Calculated properties

Cl transfer to the surface (SiH<sub>3</sub>Cl* → SiH<sub>3</sub>* + Cl*) on the Si-terminated (112) slab of tetragonal MoSi<sub>2</sub> with a preadsorbed F layer of 16.9 atoms nm⁻², 1.24 nm² cell | harmonic transition-state theory on RPBE//rev-vdW-DF2 (remark: the surface itself rearranges; the layer rearranges into a higher form than its reference, and a lower one may exist; the layer has a lower arrangement that the search missed; may include a further rebuilding of the surface) | 300 °C reverse rate constant per site at unit coverages, log10(k/s⁻¹): -0.3
β-Si<sub>3</sub>N<sub>4</sub>(0001) (F: 6.0 nm⁻², NH: 6.0 nm⁻²), etch step (*N)SiF3 + HCl(g) → *NH + SiClF3(g) (HCl breaking the last Si-N back bond; once the site has reacted with 2 HF), 1.50 nm² cell | transition-state theory on HSE06-D3(BJ)//r2SCAN+rVV10 (remark: r2SCAN+rVV10 missed its lab check on barriers) | log10 of the reaction rate per free site in s⁻¹ from the gas phase at 1 Torr and 25 °C: -17.0 | log10 of the reaction rate per free site in s⁻¹ from the gas phase at 1 Torr and 250 °C: -8.7 | log10 of the reaction rate per free site in s⁻¹ from the gas phase at 1 Torr and 600 °C: -4.3 | common logarithm of the rate coefficient in s⁻¹ for crossing the barrier from the adsorbed state at 25 °C: -12.5 | common logarithm of the rate coefficient in s⁻¹ for crossing the barrier from the adsorbed state at 250 °C: -2.5 | common logarithm of the rate coefficient in s⁻¹ for crossing the barrier from the adsorbed state at 600 °C: 2.8